Calculations on monoclinic AlCu₅ (space group #10) with GGA-PBE yield a mean bond length at the Cu site for 12-fold coordination of 2.594 angstrom.